First-principles data

* reaction Ru(cymene)(chd)* → Ru(cymene)* + chd* on Ru(10-15) precovered with 5.9 NH per nm², 1.69 nm² cell, chd: 1,3-cyclohexadiene, cymene: p-cymene: RPBE//rev-vdW-DF2 (remark: the layer rearranges into a higher form than its reference, and a lower one may exist; the search may have missed a lower arrangement of the layer; the top lies below the separated reactants or products) E<sub>a</sub>,app (from the gas-phase reactant) 1.60 eV, transition-state destabilisation relative to the clean surface, both energies referenced to the gas (positive = less stable) 3.43 eV